DFT results

Task: estimate the rev-vdW-DF2 result for Ni(CH2CHCH2)2 adsorbed on Ni-terminated δ-Ni2Si(100) (axes b < a < c) precovered with 22.9 Ni per nm² (1.05 nm² cell) (remark: close to its periodic image, so may depend on the cell's size; an adsorbed state may be short-lived).
Answer: net atoms-in-molecules (AIM) charge of the adsorbate -0.40 e, ΔWF on adsorption -0.73 eV and wavenumber of the stiffest harmonic adsorbate mode 3123 cm-1

Q: What does r2SCAN+rVV10 + spin-orbit coupling give for Hf_Pt in free-standing monolayer 1T-PtSe2 (remark: such values missed their lab check)?
A: The ε(0/+1) − E_v is -0.25 eV, the E_c − ε(0/+1) is 1.64 eV, the (+1/0) charge transition level relative to the vacuum level is -6.00 eV, the ε(−1/0) − E_v is 1.68 eV, the E_c − ε(−1/0) is -0.29 eV and the (0/-1) charge transition level relative to the vacuum level is -4.07 eV.

Task: estimate the optB88-vdW//rev-vdW-DF2 result for the reaction Pt(CH3)3(Cp)* + O* → Pt(cyclo[CCHCHCHCH])(CH3)3* + OH* on Pt(111) (remark: the same calculation in rev-vdW-DF2 missed its lab check).
Answer: barrier height from the separately adsorbed reactants 0.80 eV

Task: estimate the RPBE-D3//r2SCAN+rVV10 result for octafluorocyclobutane adsorbed on hydroxylated β-Ga2O3(010), with 5.8 terminal OH and 5.8 bridging OH per nm² (coverage 0.73 per nm², intact) (remark: not checked against measurements).
Answer: E_slab+ads − E_slab − E_ads,free -0.27 eV

Task: estimate the RPBE//rev-vdW-DF2 result for CHCHCC on the mixed aluminum/ruthenium-terminated RuAl (110) surface (remark: the same calculation in rev-vdW-DF2 missed its lab check).
Answer: reaction energy of formation from gaseous CH4 and gaseous H2 5.82 eV

Task: estimate the r²SCAN result for an O atom (bonded to 1 In, 1 Ga and 1 Zn; 3.28 Å from the defect) at an O vacancy holding one H (charge -1; as H on metal; the missing O was bonded to 1 In, 1 Ga and 2 Zn; nearest metals Zn at 1.9 Å, Zn at 2.0 Å, Ga at 2.0 Å, In at 2.2 Å and Zn at 2.8 Å) in amorphous In-Ga-Zn oxide (In:Ga:Zn = 1:3:6) (remark: such values missed their lab check; a learned potential made the glass; it may ionize in a larger cell; metals trap two of the electrons, and in HSE06 such forms are almost never as stable as charge +1).
Answer: NQCC C_Q for ¹⁷O 4.83 MHz and quadrupolar asymmetry parameter η_Q 0.33

Task: estimate the r2SCAN+rVV10 result for Ge(111), with one H on each top Ge atom, after adsorbing 21.7 O per nm² (1.25 nm² cell) (remark: a rebuilt layer, which a real surface needn't reach; from a provisional projection).
Answer: mean oxygen–germanium ICOHP for newly added oxygen bonded to 1 germanium and 1 hydrogen -8.13 eV, mean O-Ge bond order ICOBI for added O bonded to 1 Ge and 1 H 0.84, mean O–H bond ICOHP for added O coordinated by 1 Ge and 1 H atoms -9.22 eV and average O–H bond order (ICOBI) for added O coordinated to 1 Ge and 1 H 0.73

Q: What does r²SCAN give for the recoil ejection of HfF from the surface of rearranged form of amorphous HfO2 with F, then modified (O replaced by 2 F: 0.8 per nm²) (kick along the outward normal to the group HfF as a whole, which has 2 Hf-O and 5 Hf-F bonds to the surface and whose Hf lies 1.77 Å below the highest atom, 1.19 nm² cell at 0 K) (remark: not checked against measurements; a learned potential made the glass)?
A: The energy cost of removing a neutral HfF group with both fragment and surface held rigid is 20.72 eV.